Simulation summary

crystal, case, functional, remark, result
Si(110) with a single hydrogen atom chemisorbed on each first-layer silicon atom, "etch step H2O2(g) → H2O (near the surface, with no covalent bond to it) + O (on the site's own Si and its neighbour Si), with the surface's Si-Si (the named bond) parted (the first reaction of H2O2 near the Si-Si chain bond of (*Si)(*SiH)2SiH), 1.25 nm² cell", transition-state theory on r2SCAN+rVV10, this method missed its lab check on barriers; another bond may react more easily, log10(r/s⁻¹) for barrier crossing per vacant site from the gas at 1 Torr and 25 °C -7.2; log10(r/s⁻¹) for barrier crossing per vacant site from the gas at 1 Torr and 250 °C -2.6; log10(r/s⁻¹) for barrier crossing per vacant site from the gas at 1 Torr and 600 °C 0.0; log10 of the rate constant in s⁻¹ for reaction from the adsorbed state at 25 °C -0.8; log10 of the rate constant in s⁻¹ for reaction from the adsorbed state at 250 °C 4.7
gas-phase reaction MoO2(acac)2 + SiH3NHSiH3 → MoO2(N(SiH3)2)(acac) + Hacac, "second reactant: a molecular model of an imide bridge; surface modeled: silicon nitride; Hacac: acetylacetone (enol), acac: acetylacetonate", transition-state theory with Eckart tunneling on PBE0-D3(BJ)//ωB97X-D3(BJ) (ωB97X-V for some structures), not checked against measurements, log10 of the high-pressure-limit rate constant (cm³ molecule⁻¹ s⁻¹) at 100 °C -18.3; log10 of the high-pressure-limit rate constant (cm³ molecule⁻¹ s⁻¹) at 200 °C -17.8; log10 of the high-pressure-limit rate constant (cm³ molecule⁻¹ s⁻¹) at 300 °C -17.4; log10 of the high-pressure-limit rate constant (cm³ molecule⁻¹ s⁻¹) at 400 °C -17.0